Computed values

r2SCAN meta-GGA gives TiCuBaS3 [Cmcm] a magnetisation of 0.095 T.